Calculated properties

Mo2Ga [I4/mmm] was studied in r²SCAN, where its V/N equals 15.3 Å3/atom.